Relaxed structures from a DFT study of the As vacancy at the Ga core of the perfect 60° dislocation in GaAs (F-43m)

They can include metastable forms and reference structures, such as a clean host or a free molecule. Learned potentials proposed many of the starting structures, and made any amorphous part.

The defect in the dipole's cell (As287Ga288, charge +1), relaxed in r2SCAN:
575
Lattice="18.9511 -19.7375 -0.8986 22.6495 19.7375 0.508 0 0 16.0337" pbc="T T T"
As 23.048 -3.685 0.011
Ga 18.345 -2.876 -0.002
Ga 25.348 -2.82 0.047
Ga 23.195 -6.15 0.148
As 16.109 -3.752 0.087
As 20.643 -16.855 0.212
Ga 23.026 -16.023 0.209
As 23.188 -13.556 0.238
As 25.605 -10.277 0.236
Ga 20.934 -9.44 0.224
As 20.889 -6.978 0.164
As 27.959 -6.936 0.224
Ga 16.272 -6.192 0.225
Ga 16.123 -16.023 0.268
As 16.272 -13.572 0.327
Ga 25.552 -12.771 0.254
Ga 18.581 -12.731 0.266
As 18.628 -10.276 0.267
Ga 27.951 -9.461 0.278
Ga 30.317 -6.095 0.324
As 30.387 -3.535 0.311
Ga 14.068 -9.478 0.389
As 14.016 -7.057 0.392
Ga 11.648 -3.023 0.418
As 11.141 -0.648 0.388
As 11.782 -10.288 0.513
Ga 32.915 -2.793 0.509
Ga 9.476 -6.375 0.621
As 7.164 -7.056 0.724
As 9.474 -3.992 0.747
As 40.424 -0.431 0.665
Ga 35.944 0.459 0.714
As 33.476 -0.353 0.793
As 36.448 2.881 0.841
Ga 5.174 -2.857 0.879
Ga 1.201 0.448 1.049
Ga 34.436 7.046 0.969
As 5.711 -0.441 1.076
Ga 8.137 0.326 1.071
As 8.821 2.74 1.141
As 29.867 3.092 1.148
Ga 32.085 3.975 1.071
As 32.121 6.36 1.059
Ga 27.558 7.07 1.232
Ga 29.813 10.273 1.16
Ga 11.355 3.441 1.265
As 11.313 5.994 1.253
As 25.308 6.189 1.334
Ga 13.649 6.909 1.327
As 13.658 9.432 1.282
As 27.521 9.491 1.254
Ga 22.97 10.288 1.346
Ga 25.332 13.593 1.341
Ga 25.432 3.742 1.375
As 18.402 6.151 1.401
Ga 20.706 6.984 1.393
As 20.667 9.446 1.373
Ga 16.002 10.258 1.351
As 16.068 12.749 1.363
As 23.027 12.744 1.38
Ga 18.428 13.553 1.399
As 25.505 16.044 1.422
As 14.451 -0.546 1.543
As 16.251 2.831 1.457
As 23.204 2.86 1.482
Ga 18.552 3.685 1.479
As 18.627 16.019 1.465
Ga 21.002 16.87 1.468
As 21.404 -0.432 1.728
Ga 16.681 0.384 1.661
Ga 23.673 0.426 1.687
As 28.324 -0.395 1.865
As 19.534 -3.71 2.023
Ga 21.809 -2.871 1.983
As 26.611 -3.667 2.081
Ga 14.938 -2.93 2.073
Ga 30.272 0.927 2.141
Ga 19.535 -16.015 2.223
Ga 22.039 -12.731 2.243
As 22.093 -10.265 2.231
Ga 24.423 -9.454 2.23
As 17.429 -7.007 2.229
As 24.391 -6.977 2.167
Ga 19.707 -6.163 2.16
Ga 26.717 -6.147 2.204
Ga 28.949 -2.799 2.201
As 17.194 -16.875 2.261
As 19.707 -13.558 2.264
Ga 15.185 -12.718 2.349
As 29.117 -10.33 2.303
Ga 17.489 -9.452 2.278
As 15.203 -10.287 2.377
As 31.493 -6.929 2.353
Ga 12.874 -6.264 2.414
As 12.755 -3.852 2.402
Ga 10.638 -9.519 2.541
Ga 33.865 -6.144 2.468
As 34.027 -3.655 2.532
As 10.616 -7.122 2.6
Ga 36.462 -2.87 2.578
As 36.973 -0.437 2.703
Ga 39.361 0.43 2.68
Ga 6.077 -6.211 2.753
Ga 8.465 -3.099 2.794
Ga 32.566 0.764 2.845
As 6.161 -3.779 2.856
Ga 35.471 3.808 2.876
As 35.542 6.224 2.949
As 2.271 -0.411 3.048
As 33.182 3.103 3.004
As 9.051 -0.731 3.097
Ga 4.652 0.437 3.078
As 5.202 2.864 3.109
Ga 7.652 3.616 3.14
Ga 30.987 7.12 3.092
As 30.963 9.519 3.146
Ga 28.747 3.91 3.168
As 7.756 6.109 3.165
As 28.709 6.315 3.226
Ga 10.137 6.877 3.237
As 12.665 2.699 3.307
Ga 24.154 7.012 3.342
As 24.109 9.462 3.338
Ga 12.492 10.282 3.276
Ga 26.392 10.308 3.273
As 26.426 12.743 3.326
Ga 13.149 0.229 3.425
As 26.586 2.912 3.391
Ga 14.985 3.629 3.418
As 14.875 6.115 3.354
As 21.877 6.162 3.399
Ga 17.201 6.96 3.392
As 17.178 9.439 3.363
Ga 19.506 10.264 3.377
As 19.572 12.731 3.4
Ga 21.9 13.573 3.391
Ga 24.437 16.893 3.442
As 19.762 2.858 3.506
Ga 22.033 3.706 3.473
As 22.098 16.03 3.462
As 17.913 -0.445 3.709
Ga 20.175 0.414 3.691
Ga 27.033 0.5 3.745
As 24.82 -0.434 3.769
As 23.019 -3.707 4.023
Ga 18.343 -2.877 4.004
Ga 25.32 -2.866 4.032
As 16.107 -3.752 4.095
As 20.641 -16.855 4.22
Ga 23.024 -16.024 4.217
As 23.186 -13.557 4.247
As 25.605 -10.277 4.244
Ga 20.929 -9.45 4.234
As 20.877 -6.99 4.174
As 27.959 -6.93 4.228
Ga 16.273 -6.192 4.233
Ga 23.182 -6.17 4.155
As 30.349 -3.458 4.24
Ga 16.124 -16.028 4.283
As 16.275 -13.576 4.338
Ga 25.551 -12.769 4.264
Ga 18.58 -12.735 4.277
As 18.625 -10.281 4.277
Ga 27.952 -9.451 4.287
Ga 30.3 -6.014 4.31
Ga 14.071 -9.476 4.397
As 14.017 -7.055 4.4
Ga 11.649 -3.02 4.428
As 11.141 -0.645 4.395
As 11.786 -10.284 4.522
Ga 32.88 -2.744 4.522
Ga 9.477 -6.37 4.632
As 7.164 -7.049 4.735
As 40.429 -0.432 4.675
Ga 35.919 0.452 4.718
As 9.475 -3.989 4.757
As 33.513 -0.324 4.766
Ga 5.174 -2.858 4.887
As 36.461 2.872 4.855
Ga 32.126 3.98 5.035
Ga 34.44 7.05 4.975
As 5.709 -0.441 5.084
Ga 8.137 0.326 5.08
Ga 1.202 0.447 5.058
As 8.82 2.74 5.149
As 32.127 6.365 5.072
As 29.892 3.116 5.158
Ga 27.551 7.084 5.244
Ga 29.812 10.282 5.174
Ga 11.355 3.441 5.274
As 11.313 5.993 5.262
As 25.303 6.198 5.341
Ga 13.65 6.906 5.34
As 13.661 9.427 5.299
As 27.518 9.502 5.264
Ga 22.966 10.298 5.345
Ga 25.334 13.591 5.348
Ga 25.432 3.752 5.383
As 18.399 6.151 5.408
Ga 20.702 6.985 5.397
As 20.666 9.448 5.378
Ga 16.003 10.259 5.361
As 16.07 12.748 5.375
As 23.025 12.751 5.384
Ga 18.428 13.554 5.41
As 25.505 16.043 5.431
As 16.247 2.831 5.464
As 23.2 2.866 5.491
Ga 18.546 3.685 5.486
As 18.627 16.019 5.475
Ga 21.001 16.869 5.478
As 14.452 -0.547 5.551
As 21.356 -0.44 5.748
Ga 16.681 0.383 5.667
Ga 23.604 0.428 5.72
As 28.274 -0.352 5.78
As 19.521 -3.716 6.033
Ga 21.793 -2.877 5.993
As 26.605 -3.657 6.077
Ga 14.94 -2.931 6.083
Ga 30.261 0.914 6.085
Ga 19.537 -16.017 6.235
As 22.092 -10.267 6.241
Ga 24.422 -9.454 6.238
As 17.424 -7.012 6.238
As 24.389 -6.977 6.175
Ga 19.701 -6.169 6.17
Ga 26.714 -6.138 6.203
Ga 28.941 -2.763 6.151
As 17.199 -16.878 6.273
As 19.707 -13.56 6.275
Ga 22.039 -12.732 6.253
As 29.117 -10.325 6.31
Ga 17.485 -9.457 6.287
As 31.479 -6.898 6.338
Ga 15.18 -12.724 6.357
As 15.2 -10.292 6.386
Ga 12.875 -6.264 6.423
As 12.756 -3.852 6.411
Ga 10.639 -9.518 6.549
Ga 33.856 -6.132 6.47
As 34.021 -3.647 6.525
As 10.617 -7.122 6.609
Ga 36.457 -2.863 6.584
As 36.983 -0.434 6.7
Ga 39.361 0.428 6.69
Ga 6.077 -6.208 6.766
Ga 8.465 -3.098 6.804
Ga 32.564 0.733 6.805
As 6.162 -3.777 6.867
Ga 35.455 3.796 6.877
As 33.165 3.087 7
As 35.537 6.215 6.955
As 9.053 -0.73 7.107
As 2.269 -0.411 7.058
Ga 4.651 0.437 7.087
As 5.202 2.864 7.118
Ga 7.652 3.617 7.148
Ga 30.988 7.121 7.099
Ga 28.745 3.916 7.182
As 7.757 6.11 7.173
As 28.709 6.321 7.229
Ga 10.137 6.881 7.246
As 30.964 9.521 7.156
As 12.666 2.699 7.316
Ga 24.137 7.045 7.332
As 24.102 9.484 7.339
Ga 12.486 10.306 7.278
Ga 26.393 10.31 7.287
As 26.427 12.746 7.337
Ga 13.152 0.229 7.436
As 26.576 2.934 7.392
Ga 14.987 3.628 7.43
As 14.878 6.114 7.366
As 21.871 6.168 7.404
Ga 17.204 6.96 7.403
As 17.18 9.439 7.373
Ga 19.508 10.264 7.386
As 19.573 12.731 7.41
Ga 21.901 13.571 7.402
As 19.752 2.86 7.513
Ga 22.02 3.711 7.476
As 22.098 16.029 7.472
Ga 24.436 16.893 7.45
As 17.898 -0.448 7.724
Ga 20.152 0.416 7.711
Ga 27.016 0.517 7.695
As 24.807 -0.424 7.766
As 23.012 -3.705 8.03
Ga 18.343 -2.879 8.018
Ga 25.308 -2.856 8.019
As 16.107 -3.755 8.107
As 20.643 -16.856 8.231
Ga 23.026 -16.024 8.227
Ga 20.927 -9.45 8.242
As 20.875 -6.99 8.183
As 27.959 -6.922 8.23
Ga 16.272 -6.194 8.244
Ga 23.18 -6.168 8.161
As 30.338 -3.43 8.226
Ga 16.119 -16.029 8.289
As 16.27 -13.578 8.348
As 23.188 -13.556 8.256
Ga 25.553 -12.768 8.272
Ga 18.577 -12.737 8.286
As 18.622 -10.283 8.287
As 25.606 -10.275 8.252
Ga 27.952 -9.445 8.293
Ga 30.295 -5.991 8.302
Ga 14.069 -9.478 8.404
As 14.016 -7.058 8.41
Ga 11.65 -3.021 8.438
As 11.143 -0.646 8.405
As 11.785 -10.288 8.53
Ga 32.878 -2.743 8.515
Ga 9.478 -6.372 8.641
As 7.165 -7.052 8.746
As 40.425 -0.432 8.688
As 33.521 -0.332 8.746
Ga 35.921 0.446 8.709
As 9.475 -3.99 8.766
Ga 5.174 -2.856 8.896
As 36.454 2.868 8.859
Ga 32.108 3.974 9.022
Ga 34.436 7.046 8.977
As 5.711 -0.439 9.093
Ga 8.138 0.327 9.088
Ga 1.2 0.447 9.07
As 32.124 6.361 9.08
As 8.821 2.742 9.158
As 29.865 3.152 9.19
Ga 29.814 10.278 9.185
Ga 11.357 3.443 9.283
Ga 25.394 3.832 9.342
As 11.314 5.997 9.27
As 25.282 6.253 9.328
Ga 13.649 6.913 9.347
Ga 27.554 7.075 9.256
As 13.658 9.439 9.3
As 27.522 9.496 9.275
As 18.402 6.151 9.419
Ga 20.706 6.986 9.409
As 20.667 9.448 9.389
Ga 16.003 10.265 9.369
Ga 22.968 10.293 9.36
As 23.027 12.748 9.396
As 16.066 12.756 9.378
Ga 18.426 13.556 9.418
Ga 25.333 13.594 9.358
As 25.505 16.045 9.439
As 16.25 2.829 9.476
As 23.192 2.878 9.487
Ga 18.55 3.685 9.499
As 18.622 16.022 9.483
Ga 20.998 16.869 9.488
As 14.451 -0.548 9.565
As 28.237 -0.332 9.728
Ga 16.681 0.382 9.685
Ga 23.611 0.441 9.727
As 21.362 -0.43 9.757
As 19.531 -3.712 10.047
Ga 21.805 -2.866 10.008
Ga 30.227 0.918 10.015
As 26.593 -3.657 10.069
Ga 14.938 -2.933 10.093
Ga 28.899 -2.73 10.107
Ga 19.537 -16.016 10.243
As 22.094 -10.264 10.249
Ga 24.423 -9.451 10.245
As 17.426 -7.012 10.248
As 24.39 -6.973 10.182
Ga 19.704 -6.166 10.181
Ga 26.713 -6.137 10.203
As 17.195 -16.876 10.28
As 19.708 -13.559 10.282
Ga 22.04 -12.73 10.261
As 29.118 -10.32 10.316
Ga 17.483 -9.457 10.297
As 31.483 -6.888 10.33
Ga 15.172 -12.728 10.366
As 15.196 -10.296 10.394
Ga 12.873 -6.267 10.432
As 12.755 -3.855 10.421
Ga 33.861 -6.127 10.479
As 34.014 -3.639 10.53
Ga 10.637 -9.523 10.557
As 10.617 -7.126 10.619
Ga 36.453 -2.866 10.595
As 36.965 -0.433 10.708
Ga 39.356 0.43 10.703
Ga 32.519 0.722 10.739
Ga 6.077 -6.207 10.773
Ga 8.465 -3.098 10.812
As 6.161 -3.776 10.874
Ga 35.449 3.792 10.878
As 33.158 3.053 10.977
As 35.526 6.208 10.961
As 9.052 -0.73 11.115
As 2.272 -0.412 11.067
Ga 4.653 0.438 11.096
As 5.204 2.866 11.127
Ga 30.98 7.111 11.107
Ga 7.654 3.618 11.158
As 7.759 6.112 11.182
As 28.708 6.312 11.249
As 30.966 9.511 11.169
As 12.667 2.699 11.325
As 26.521 3.037 11.322
Ga 28.752 3.903 11.272
Ga 10.138 6.883 11.255
Ga 12.487 10.307 11.284
Ga 26.392 10.312 11.293
As 26.426 12.747 11.345
Ga 13.149 0.229 11.445
Ga 14.987 3.629 11.438
As 14.878 6.116 11.371
As 21.876 6.168 11.417
Ga 17.205 6.961 11.411
Ga 24.148 7.03 11.361
As 17.18 9.44 11.379
As 24.107 9.475 11.358
Ga 19.508 10.264 11.395
As 19.573 12.73 11.417
Ga 21.902 13.569 11.412
As 19.763 2.86 11.527
Ga 22.033 3.711 11.487
As 22.099 16.027 11.479
Ga 24.437 16.893 11.459
Ga 27.027 0.666 11.632
As 17.911 -0.447 11.739
Ga 20.172 0.416 11.73
As 24.853 -0.373 11.759
As 23.047 -3.68 12.047
Ga 18.342 -2.881 12.028
Ga 25.342 -2.798 12.006
As 16.106 -3.76 12.115
As 20.644 -16.854 12.238
Ga 23.027 -16.022 12.235
As 20.889 -6.977 12.193
As 27.958 -6.918 12.236
Ga 23.196 -6.147 12.169
As 30.349 -3.409 12.206
Ga 16.124 -16.024 12.297
As 23.189 -13.554 12.264
Ga 25.554 -12.767 12.281
Ga 18.582 -12.731 12.293
As 18.629 -10.276 12.295
As 25.607 -10.271 12.26
Ga 27.953 -9.45 12.304
Ga 20.935 -9.44 12.251
Ga 16.265 -6.203 12.252
Ga 30.301 -6.029 12.309
As 16.273 -13.573 12.354
Ga 14.049 -9.503 12.413
As 14.007 -7.076 12.417
Ga 11.649 -3.021 12.445
As 11.141 -0.646 12.414
As 11.759 -10.33 12.536
Ga 32.881 -2.782 12.545
Ga 9.477 -6.371 12.649
As 40.427 -0.433 12.694
As 33.449 -0.336 12.71
Ga 35.921 0.461 12.718
As 7.164 -7.049 12.753
As 9.475 -3.989 12.774
Ga 5.173 -2.857 12.904
As 36.449 2.879 12.867
Ga 32.045 3.829 12.996
Ga 34.387 6.991 12.983
As 5.711 -0.441 13.101
Ga 8.137 0.326 13.096
Ga 1.203 0.448 13.077
As 32.065 6.25 13.082
As 8.822 2.74 13.166
As 29.806 2.847 13.218
Ga 29.813 10.282 13.19
Ga 11.356 3.441 13.291
As 11.314 5.995 13.277
Ga 27.557 7.09 13.262
As 13.659 9.434 13.304
As 27.519 9.506 13.284
Ga 25.43 3.78 13.385
As 18.403 6.151 13.428
As 25.304 6.218 13.36
Ga 13.65 6.91 13.352
Ga 20.707 6.985 13.419
As 20.667 9.447 13.398
Ga 16.004 10.261 13.375
Ga 22.97 10.29 13.373
As 23.027 12.745 13.406
As 16.068 12.751 13.383
Ga 18.429 13.553 13.426
Ga 25.333 13.592 13.367
As 25.505 16.043 13.448
As 16.252 2.83 13.483
As 23.208 2.875 13.507
Ga 18.553 3.685 13.507
As 18.627 16.019 13.487
Ga 21.003 16.867 13.494
As 14.451 -0.548 13.571
Ga 28.392 0.795 13.634
Ga 16.68 0.383 13.692
Ga 23.67 0.444 13.744
As 21.405 -0.422 13.776
Ga 21.812 -2.86 14.015
As 19.538 -3.707 14.052
As 26.652 -3.571 14.101
Ga 14.937 -2.933 14.1
Ga 19.541 -16.011 14.25
As 24.411 -6.944 14.192
Ga 19.707 -6.161 14.187
Ga 26.747 -6.115 14.223
As 17.198 -16.873 14.287
As 19.713 -13.553 14.29
Ga 22.046 -12.721 14.269
As 22.104 -10.251 14.257
As 29.118 -10.328 14.325
Ga 17.485 -9.453 14.302
Ga 24.439 -9.435 14.255
As 17.428 -7.008 14.255
As 31.482 -6.907 14.348
Ga 29.09 -3.185 14.266
Ga 15.178 -12.721 14.37
As 15.197 -10.291 14.402
Ga 12.872 -6.269 14.438
As 12.754 -3.857 14.427
Ga 33.862 -6.148 14.487
As 34.035 -3.659 14.539
Ga 10.634 -9.529 14.563
As 10.616 -7.13 14.623
Ga 36.469 -2.865 14.6
As 36.961 -0.429 14.716
Ga 39.359 0.433 14.704
Ga 6.076 -6.208 14.781
Ga 8.464 -3.098 14.82
Ga 33.009 0.775 14.798
As 6.161 -3.777 14.883
Ga 35.462 3.811 14.889
As 33.128 3.138 15.024
As 35.527 6.224 14.969
As 9.052 -0.731 15.123
As 2.272 -0.412 15.074
Ga 4.653 0.437 15.104
As 5.204 2.864 15.135
Ga 30.978 7.099 15.106
Ga 7.653 3.616 15.165
Ga 28.744 3.889 15.171
As 7.758 6.109 15.19
As 28.708 6.297 15.243
As 30.964 9.502 15.166
As 12.666 2.699 15.332
Ga 10.138 6.877 15.261
Ga 12.49 10.293 15.289
Ga 26.391 10.312 15.304
As 26.571 2.909 15.395
Ga 14.987 3.628 15.444
As 14.877 6.115 15.379
As 21.878 6.166 15.427
Ga 17.204 6.96 15.419
Ga 24.154 7.019 15.373
As 17.179 9.439 15.387
As 24.109 9.466 15.369
Ga 19.507 10.262 15.403
As 19.574 12.729 15.426
As 26.426 12.746 15.355
Ga 21.902 13.569 15.42
Ga 13.149 0.228 15.452
As 19.766 2.86 15.535
Ga 22.037 3.71 15.496
As 22.099 16.027 15.488
Ga 24.436 16.893 15.467
As 17.913 -0.444 15.741
Ga 20.174 0.415 15.729
As 24.974 -0.38 15.772
Ga 27.281 0.457 15.783
